{"compound": "CaAg2GeS4", "space_group": "I222, no. 23", "system": "(1 0 0) slab, 13.5 Å film", "method": "rev-vdW-DF2", "ionization potential [eV]": 5.82}
{"compound": "francium potassium aluminum chloride (Fr2KAlCl6)", "space_group": "Fm-3m, no. 225", "method": "PET-MAD-S 1.6 (machine-learned potential)", "bulk modulus [GPa]": 23}
{"compound": "IrSn2 intermetallic", "space_group": "Fm-3m, no. 225", "system": "substitutional Cr impurity at the Sn site, 1 in 16", "method": "BEEF-vdW", "density of states within about 0.4 eV of the Fermi level [states/eV per atom]": 0.463, "spin polarisation near the Fermi level [%]": 5.31, "net spin moment of the cell [μB]": 2.566, "largest spin moment on one atom [μB]": 3.093}
{"compound": "MnC2O6", "space_group": "R-3, no. 148", "system": "atomically thin sheet, 2 layers", "method": "MS-B86bl", "largest spin moment on one atom [μB]": 2.799}
{"compound": "zirconium palladium sulfide (Zr2PdS4)", "space_group": "I4_1/amd, no. 141", "system": "substitutional Se impurity at the S site, 1 in 16", "method": "DFT-LDA", "remark": "doubtful: it includes the strain energy of another functional's geometry", "substitution energy [eV]": 0.81}
{"compound": "Lu3InS2O4", "space_group": "P1", "method": "r²SCAN", "mean distance from S to its 4 nearest neighbours [Å]": 2.661}
{"compound": "InGa2As2Sb", "space_group": "I-4m2", "system": "(100) surface, 6.3 Å film", "method": "HSE12", "electron affinity [eV]": 4.38}
{"compound": "TiPdSi", "space_group": "Pnma", "system": "Zr substituting for Ti, 1 in 8", "method": "r2SCAN-L", "computed gap between filled and empty levels [eV]": 0.000}
{"compound": "IrAl3 intermetallic", "space_group": "P6_3/mmc, no. 194", "method": "rSCAN", "density of states within about 0.4 eV of the Fermi level [states/eV per atom]": 0.195}
{"compound": "iron tantalum oxide (FeTa2O6)", "space_group": "C2/m, no. 12", "system": "(0 1 0) slab, 5.6 Å film", "method": "r2SCAN+rVV10", "ionization potential [eV]": 3.41}
{"compound": "Ga4Al2PSb2As3", "space_group": "P1, no. 1", "method": "HSE", "energy of mixing from Ga4Al2PAs5 and Ga4Al2PSb5 in the R3 structure [meV/atom]": 13.78}
{"compound": "lanthanum yttrium antimonide (La5YSb6)", "space_group": "C2/m, no. 12", "system": "(0 1 0) slab, 6.8 Å film", "method": "GGA-PBEsol", "work function [eV]": 3.51}
{"compound": "mercury zinc telluride (HgZn2Te3)", "space_group": "Cc, no. 9", "system": "(0 1 0) slab, 19.8 Å film", "method": "PBEsol+D3(BJ)", "remark": "doubtful: it includes the strain energy of another functional's geometry", "surface energy [J/m2]": 0.52}
{"compound": "tantalum niobium nitride (TaNb2N3)", "space_group": "P-3m1, no. 164", "system": "neutral N vacancy (site 1 of 4), 48-atom cell", "method": "GGA-PBEsol", "density of states within about 0.4 eV of the Fermi level [states/eV per atom]": 0.277}
{"compound": "B4P2AsSb", "space_group": "Cm, no. 8", "system": "(0 1 0) slab, 8.4 Å film", "method": "HSE03", "computed smallest direct gap [eV]": 1.108}
{"compound": "InAl3P2As2", "space_group": "P1, no. 1", "system": "substitutional Si impurity at the P site (next to 3 Al and 1 In), 1 in 12", "method": "HSE", "remark": "doubtful: it includes the strain energy of another functional's geometry", "substitution energy [eV]": 2.61}
{"compound": "barium calcium bismuth bromide (BaCaBiBr)", "space_group": "R-3m, no. 166", "system": "(10-11) slab, 9.0 Å film", "method": "HSE", "computed smallest direct gap [eV]": 2.137}
{"compound": "MgZn7S5Se3", "space_group": "Cm, no. 8", "system": "substitutional Br impurity at the S site (site 3 of 5), 1 in 10", "method": "r²SCAN", "lattice constant a [Å]": 26.61, "lattice constant b [Å]": 3.957, "lattice constant c [Å]": 6.834, "mean distance from the doped site to its 4 nearest neighbours [Å]": 2.680, "change in volume per atom [%]": 2.943}
{"compound": "Ru2Co4NiPtAl8", "space_group": "I4/mmm, no. 139", "method": "GGA-PBEsol", "formation energy [eV/atom]": -0.68}
{"compound": "gadolinium nickel arsenide (GdNi4As2)", "space_group": "P4_2/mnm, no. 136", "system": "(1 0 0) slab, 10.8 Å film", "method": "GGA-PBEsol", "surface energy [J/m2]": 1.81}
{"compound": "post-perovskite MgGeO3", "space_group": "Cmcm, no. 63", "system": "substitutional Sr impurity at the Mg site, 1 in 6", "method": "GGA-PBEsol", "substitution energy [eV]": 0.48}
{"compound": "NiCu2Al intermetallic", "space_group": "I-4m2, no. 119", "system": "(1 0 0) slab, 9.1 Å film", "method": "r2SCAN+rVV10", "surface energy [J/m2]": 2.19}
{"compound": "GaAl3PSb3", "space_group": "R3m, no. 160", "method": "N12", "density of states within about 0.4 eV of the Fermi level [states/eV per atom]": 0.058}
{"compound": "Sc4Ir2Pt intermetallic", "space_group": "R-3m, no. 166", "method": "PET-MAD-S 1.6 (machine-learned potential)", "bulk modulus [GPa]": 122}